DFT results

compound, system, theory, remark, "log10 of the reactive sticking probability at 300 °C, assuming no blocking by the layer"
H2_ads → 2 H_ads on Ru(0001) (C2H5 precoverage = 5.9 nm⁻²), 1.02 nm² cell, harmonic transition-state theory on rev-vdW-DF2, "this method missed its lab check on clean surfaces' barriers; any barrier to entering the layer is left out; no saddle, as the path falls straight to the products", -0.3
ligand elimination from Al(CH3CH(CH2)CH3)3* to Al(CH3CH(CH2)CH3)2* + CH3CH(CH2)CH3* on the CO-covered (7.3 per nm²) Al/Ni-terminated (110) face of NiAl, 1.64 nm² cell, harmonic transition-state theory on r²SCAN+rVV10//rev-vdW-DF2, "the same calculation in rev-vdW-DF2 missed its lab check on clean surfaces' barriers; the barrier may be far too high, as the top wasn't joined to the reactant; any barrier to entering the layer is left out; no saddle, as the path falls straight to the products; may be too fast, as any rise to the separated fragments isn't counted", -8.1
the reaction Cu(Me-amd)* → Cu* + Me-amd* on Al-terminated θ-CuAl2(001) precovered with 16.4 H per nm², "1.46 nm² cell, Me-amd: N,N'-dimethylacetamidinate", harmonic transition-state theory on rev-vdW-DF2, "this method missed its lab check on clean surfaces' barriers; the saddle has no imaginary mode on a rigid slab; the surface itself rearranges; the layer rearranges into a higher form than its reference, and a lower one may exist; the search may have missed a lower arrangement of the layer; may include a further rebuilding of the surface; may be too fast, as any rise to the separated fragments isn't counted", 0.0
the reaction Mo(C6H6)2* → Mo(C6H6)* + C6H6* on Mo(110) precovered with 9.1 NH per nm², 1.75 nm² cell, harmonic transition-state theory on rev-vdW-DF2, "this method missed its lab check on clean surfaces' barriers; the layer has a lower arrangement that the search missed; the barrier may be too high, as the path starts above the reactants' lowest state; the saddle has no imaginary mode on a rigid slab; any barrier to entering the layer is left out; DFT didn't follow the whole path; may be too fast, as any rise to the separated fragments isn't counted", -2.8
surface reaction NH3* → NH2* + H* on the (211) face of rhodium at an initial methylcyclopentadienyl (MeCp) coverage of 1.7 nm⁻², 1.78 nm² cell, harmonic transition-state theory on RPBE//rev-vdW-DF2, the layer has a lower arrangement that the search missed; any barrier to entering the layer is left out, -9.5
reaction Ti(CH3)2Cp2* → Ti(CH2)(CH3)Cp2* + H* on Si-terminated C54-TiSi2(111) precovered with 13.2 H per nm², 1.82 nm² cell, harmonic transition-state theory on optB88-vdW//rev-vdW-DF2, "the same calculation in rev-vdW-DF2 missed its lab check on clean surfaces' barriers; the layer has a lower arrangement that the search missed; the barrier may be too high, as the path starts above the reactants' lowest state; the surface itself rearranges; counts from the reactant's rearranged layer; the top may be too high, as its layer is in a higher form than the reactant's; the search may have missed a lower arrangement of the layer; may include a further rebuilding of the surface; only an estimate, as no saddle converged; may be too fast, as any rise to the separated fragments isn't counted", -16.0
splitting of surface-bound SiH2I2 into adsorbed SiHI2 and one hydrogen adatom on the silicon-terminated (110) face of Mo3Si precovered with 7.4 bromine atoms per square nanometer, 1.35 nm² cell, harmonic transition-state theory on optB88-vdW//rev-vdW-DF2, "the same calculation in rev-vdW-DF2 missed its lab check on clean surfaces' barriers; the layer rearranges into a higher form than its reference, and a lower one may exist; any barrier to entering the layer is left out; only an estimate, as no saddle converged", -9.6
reaction Co(iPr-amd)2* → Co(CH3CH(CH3)NC(CH3)NC(CH3)CH3)(iPr-amd)* + H* on Co/Si-terminated CoSi(100) precovered with 10.2 H per nm², "1.56 nm² cell, iPr-amd: N,N'-diisopropylacetamidinate", harmonic transition-state theory on RPBE//rev-vdW-DF2, "the barrier may be far too high, as the path may not begin at the reactant's lowest pose; may be too fast, as any rise to the separated fragments isn't counted; may be bound too weakly, as this method favours another spin", -37.1
elementary step NH3* → NH2* + H* on Ir(111) precovered with 1.9 cyclopentadienyl groups per nm², 1.61 nm² cell, harmonic transition-state theory on rev-vdW-DF2, this method missed its lab check on clean surfaces' barriers; the layer has a lower arrangement that the search missed; any barrier to entering the layer is left out, -3.7
reaction Si2H6* → SiH3SiH2* + H* on Si-terminated CoSi2(111) precovered with 1.8 PF3 per nm², 1.12 nm² cell, harmonic transition-state theory on rev-vdW-DF2, "this method missed its lab check on clean surfaces' barriers; the barrier may be far too high, as the top wasn't joined to the reactant; any barrier to entering the layer is left out; no saddle, as the path falls straight to the products", -2.4
the reaction Mo((CH3)3CN)2(N(CH3)2)2* → Mo((CH3)3CN)2(CH3NCH2)(N(CH3)2)* + H* on Si-terminated tetragonal MoSi2(112) precovered with 3.6 I per nm², 1.65 nm² cell, harmonic transition-state theory on RPBE//rev-vdW-DF2, "any barrier to entering the layer is left out; may be too fast, as any rise to the separated fragments isn't counted", -36.3
reaction Al(CH3)2Cl* → Al(CH3)2* + Cl* on Al-terminated γ-TiAl(110) precovered with 8.8 CH3 per nm², 1.37 nm² cell, harmonic transition-state theory on rev-vdW-DF2, "this method missed its lab check on clean surfaces' barriers; the layer has a lower arrangement that the search missed; the barrier may be too high, as the path starts above the reactants' lowest state; the saddle has no imaginary mode on a rigid slab; the surface itself rearranges; counts from the reactant's rearranged layer; the top may be too high, as its layer is in a higher form than the reactant's; the search may have missed a lower arrangement of the layer; may include a further rebuilding of the surface; the layer is metastable; may be too fast, as any rise to the separated fragments isn't counted", -14.7
reaction SiH3Cl* → SiH3* + Cl* on Si-terminated TaSi2(10-12) precovered with 3.9 N(CH3)2 per nm², 1.53 nm² cell, harmonic transition-state theory on optB88-vdW//rev-vdW-DF2, "the same calculation in rev-vdW-DF2 missed its lab check on clean surfaces' barriers; the layer rearranges into a higher form than its reference, and a lower one may exist", -10.6
"SiH2Cl2* → SiHCl2* + H* on F-precovered, Si-terminated tetragonal WSi2(112) (14.5 F/nm²)", 1.24 nm² cell, harmonic transition-state theory on optB88-vdW//rev-vdW-DF2, the same calculation in rev-vdW-DF2 missed its lab check on clean surfaces' barriers; the layer has a lower arrangement that the search missed; the surface itself rearranges; counts from the reactant's rearranged layer; may include a further rebuilding of the surface, -12.7
reaction AlH3(N(CH3)3)* → AlH2(N(CH3)3)* + H* on Al-terminated Al3Ta(110) precovered with 7.2 Cl per nm², 1.4 nm² cell, harmonic transition-state theory on rev-vdW-DF2, "this method missed its lab check on clean surfaces' barriers; the layer has a lower arrangement that the search missed; the surface itself rearranges; may include a further rebuilding of the surface; may be too fast, as any rise to the separated fragments isn't counted", 0.0
the reaction H2O* → OH* + H* on Ru/Si-terminated CsCl-type RuSi(110) precovered with 13.4 O per nm², 0.97 nm² cell, harmonic transition-state theory on r²SCAN+rVV10//rev-vdW-DF2, "the same calculation in rev-vdW-DF2 missed its lab check on clean surfaces' barriers; the layer has a lower arrangement that the search missed; the surface itself rearranges; the layer rearranges into a higher form than its reference, and a lower one may exist; may include a further rebuilding of the surface; any barrier to entering the layer is left out", -2.9